Simulation summary

| Formula | Space group | Functional | DD-r2SCANH minimum direct gap minus fundamental gap [eV] |
|---|---|---|---|
| NaCuTe | P4/nmm | DD-r²SCANH with spin-orbit coupling | 0.00 |
| ordered Cd$_{0.2}$Zn$_{0.8}$Se | I$\bar{4}$m2, tetragonal | DD-r²SCANH with spin-orbit coupling | 0.00 |
| Cd$_{4}$OS$_{3}$ | Pmn2$_{1}$, orthorhombic | DD-r²SCANH with spin-orbit coupling | 0.00 |
| Cd$_{3}$BeS$_{4}$ | I$\bar{4}$2m, tetragonal | DD-r²SCANH with spin-orbit coupling | 0.00 |
| ordered Ga$_{1.5}$Al$_{0.5}$O$_{3}$ | R$\bar{3}$, rhombohedral | DD-r²SCANH with spin-orbit coupling | 0.30 |
| Y$_{3}$BiS$_{6}$ | P2$_{1}$/m, monoclinic | DD-r²SCANH with spin-orbit coupling | 0.05 |
| Hg$_{3}$Al$_{2}$Se$_{6}$ | R3, rhombohedral | DD-r²SCANH with spin-orbit coupling | 0.00 |
| CdBeS$_{2}$ | Pna2$_{1}$, orthorhombic | DD-r²SCANH with spin-orbit coupling | 0.00 |